DFT results

compound & symmetry & case & theory & remark & result \\
\hline
hydroxylated monoclinic HfO$_{2}$($\bar{1}$11) slab carrying 2.3 bridging and 2.3 terminal OH groups per square nanometer & - & band of the C-H stretch of CH bonded to two C and Ru (4 modes per cell) at the reacting site after the step O-H* + Ru(EtCp)(dmpd) → O-Ru(EtCp)* + Hdmpd (dmpd = 2,4-dimethylpentadienyl), 1.3 nm² surface cell & r2SCAN+rVV10 & such values missed their lab check in r2SCAN+rVV10; the product may have lower forms & harmonic wavenumber (intensity-weighted mean) 3205 cm-1; anharmonic wavenumber (Morse estimate) 3078 cm-1; harmonic wavenumber with D in place of H 2375 cm-1 \\
α-cristobalite SiO$_{2}$(101) surface with 4.9 single silanol groups per nm² & - & band of the rock of CH3 bonded to C (mixed with the skeletal bend at CH bonded to two C and O; the 5th highest in wavenumber of 5 such; 2 modes per cell) at the reacting site after the step O-H* + Hf(OiPr)4 → O-Hf(OiPr)3* + iPrOH, 1.6 nm² surface cell & rev-vdW-DF2 & such values missed their lab check in r2SCAN+rVV10; the product may have lower forms; less sure, as it couples to atoms that were held & harmonic wavenumber (intensity-weighted mean) 402 cm-1 \\
clean p(2×2)-reconstructed Si(100) surface with asymmetric dimers & - & band of the rock of CH3 bonded to Si (mixed with the antisymmetric Si-C stretch of CH3 bonded to Si; the 2nd highest in wavenumber of 3 such; one mode per cell) at the reacting site after the step SiMe3Cl → SiMe3* + Cl*, 1.2 nm² surface cell & rev-vdW-DF2 & the product may have lower forms & harmonic wavenumber 725 cm-1 \\
β-Si3N4(0001) with 6.0 NH2 and 6.0 NH per nm² & - & band of the rock of NH2 bonded to Si (mixed with the motion of the slab's own bonds; 7 modes per cell) at the reacting site before the step N-H* + MoCl5 → N-MoCl4* + HCl, 1.5 nm² cell & PBEsol & such values missed their lab check in r2SCAN+rVV10 & harmonic wavenumber (intensity-weighted mean) 873 cm-1 \\
gallium antimonide (GaSb) & - & beryllium dopant on a gallium site, charge -1, Td symmetry, local vibrational mode: the only one, 3-fold degenerate & r2SCAN & - & harmonic wavenumber 435 cm-1; harmonic wavenumber (64-site cell, one k-point) 422 cm-1 \\
(2×2)-O/Ru(0001), 0.25 ML in hcp hollow sites & - & band of the C-H stretch of CH3 bonded to N (the 3rd highest in wavenumber of 3 such; one mode per cell) at the reacting site after the step Ti(NMe2)4 → Ti(NMe2)3* + NMe2*, 1.0 nm² surface cell & rev-vdW-DF2 & such values missed their lab check in r2SCAN+rVV10; the product may have lower forms & harmonic wavenumber 2539 cm-1 \\
amorphous InGaZnO$_{4}$ with 6.9 OH/nm² & - & band of the O-H stretch of OH bonded to Ga (one mode per cell) at the reacting site before the step O-H* + O-Si(SiCl3)Cl2* → (O)2Si(SiCl3)Cl* + HCl (earlier: Si2Cl6 binds at O-H and loses Cl as HCl; SiCl3 = trichlorosilyl), 1.2 nm² surface cell & rev-vdW-DF2 & such values missed their lab check in r2SCAN+rVV10; one small patch, and a learned potential made the glass & harmonic wavenumber 3660 cm-1 \\
pristine Mo(110) slab & - & gain peak (mostly the C-O stretch of O bonded to C and two Mo; the lower in wavenumber of 2 such) in the infrared difference spectrum (after less before, reacting groups only, field normal to the surface, 20 cm-1 line width) of the step CoCp(CO)2 → Co(C5H5)(CO)* + CO*, 1.1 nm² surface cell & r2SCAN+rVV10 & such values missed their lab check in r2SCAN+rVV10; the product may have lower forms & harmonic wavenumber 1120 cm-1 \\
3C-SiC & F-43m & C on Si's site next to interstitial H, 3C polytype, charge +1, C3v symmetry, local vibrational mode: the highest of 4, mainly a stretch of C-H & r2SCAN & - & harmonic wavenumber 2970 cm-1; harmonic wavenumber (90-site cell, one k-point) 2988 cm-1; harmonic wavenumber (D in place of the defect's H) 2173 cm-1; harmonic wavenumber (¹³C in place of ¹²C at a C 1.09 Å from the defect's H) 2963 cm-1 \\
AlN(0001) surface with 75% of the surface Al sites terminated by OH and 25% by H$_{2}$O & - & band of the Al-O stretch of OH bonded to Al (mixed with the motion of the slab's own bonds; the lower in wavenumber of 2 such; 8 modes per cell), 1.0 nm² surface cell & r2SCAN+rVV10 & the slab has an unscreened polarization field; noisy force constants & harmonic wavenumber (intensity-weighted mean) 706 cm-1; harmonic wavenumber with D in place of H 714 cm-1 \\
zinc(II) oxide (ZnO) & - & complex formed by a gallium dopant on a zinc site and a sodium dopant on a zinc site, charge 0, C1 symmetry, local vibrational mode: the 3rd highest of 3 found about its light atoms, mostly of atoms other than the defect's Na & PBEsol at r2SCAN's lattice & its lab check passed, but had no case like this; the defect has a further local mode, which wasn't calculated; may lie within the host's longitudinal optical band & harmonic wavenumber 577 cm-1 \\
diamond (carbon) & - & complex formed by a substitutional sulfur impurity and a carbon self-interstitial, charge +2, C1 symmetry, local vibrational mode: the highest of 3 found about its light atoms, mainly a stretch of C-C & r2SCAN & - & harmonic wavenumber 1853 cm-1; harmonic wavenumber (¹³C in place of ¹²C at the defect's C) 1817 cm-1; harmonic wavenumber (¹³C in place of ¹²C at a C 1.30 Å from the defect's C) 1820 cm-1 \\
germanium (Ge) & - & complex formed by a substitutional sulfur impurity and interstitial hydrogen, at the measured lattice, charge +1, C3v symmetry, local vibrational mode: the 3rd highest of 3, 2-fold degenerate & HSE06 & the cell may be too small & harmonic wavenumber (64-site cell, one k-point) 315 cm-1 \\